DFT results

When ScRhAl5 in P4/mmm is calculated with r²SCAN, the plasma frequency is 4.97 eV, the rms Fermi velocity is 7.30 ×10⁵ m/s, the resistivity times mean free path is 15.1 ×10⁻¹⁶ Ω m², the lowest plasma frequency is 4.10 eV, the highest plasma frequency is 5.36 eV and the resistivity times mean free path along best axis is 13.3 ×10⁻¹⁶ Ω m².

We ran r²SCAN on Zr5O2N in C2/c and found that its plasma frequency is 1.90 eV, its rms Fermi velocity is 2.22 ×10⁵ m/s, its resistivity times mean free path is 32.3 ×10⁻¹⁶ Ω m², its lowest plasma frequency is 1.43 eV, its highest plasma frequency is 2.34 eV and its resistivity times mean free path along best axis is 22.2 ×10⁻¹⁶ Ω m².

When ordered PdTe1.5Se0.5 in C2/m is calculated with r2SCAN+rVV10, the plasma frequency is 3.42 eV, the rms Fermi velocity is 5.58 ×10⁵ m/s, the resistivity times mean free path is 24.5 ×10⁻¹⁶ Ω m², the lowest plasma frequency is 2.46 eV, the highest plasma frequency is 4.12 eV and the resistivity times mean free path along best axis is 17.4 ×10⁻¹⁶ Ω m².

When Sr4CaB3N6 in Im-3m is calculated with r²SCAN, the plasma frequency is 1.95 eV, the rms Fermi velocity is 2.12 ×10⁵ m/s and the resistivity times mean free path is 31.0 ×10⁻¹⁶ Ω m².

When HfFe6Sn6 in P6/mmm is calculated with r²SCAN, the plasma frequency is 1.23 eV, the rms Fermi velocity is 2.09 ×10⁵ m/s, the resistivity times mean free path is 83.3 ×10⁻¹⁶ Ω m², the lowest plasma frequency is 1.16 eV, the highest plasma frequency is 1.36 eV and the resistivity times mean free path along best axis is 71.4 ×10⁻¹⁶ Ω m².

When Ti2TaZn6 in P6/mmm is calculated with r²SCAN, the plasma frequency is 3.00 eV, the rms Fermi velocity is 3.05 ×10⁵ m/s, the resistivity times mean free path is 17.8 ×10⁻¹⁶ Ω m², the lowest plasma frequency is 2.01 eV, the highest plasma frequency is 4.35 eV and the resistivity times mean free path along best axis is 8.97 ×10⁻¹⁶ Ω m².

We ran r²SCAN on La9Mg3Co2 in P-3m1 and found that its plasma frequency is 2.73 eV, its rms Fermi velocity is 2.54 ×10⁵ m/s, its resistivity times mean free path is 18.5 ×10⁻¹⁶ Ω m², its lowest plasma frequency is 2.69 eV, its highest plasma frequency is 2.83 eV and its resistivity times mean free path along best axis is 16.8 ×10⁻¹⁶ Ω m².

When SrLaAg2Ge2 in P-3m1 is calculated with r²SCAN, the plasma frequency is 2.95 eV, the rms Fermi velocity is 4.21 ×10⁵ m/s, the resistivity times mean free path is 25.9 ×10⁻¹⁶ Ω m², the lowest plasma frequency is 1.27 eV, the highest plasma frequency is 3.50 eV and the resistivity times mean free path along best axis is 18.5 ×10⁻¹⁶ Ω m².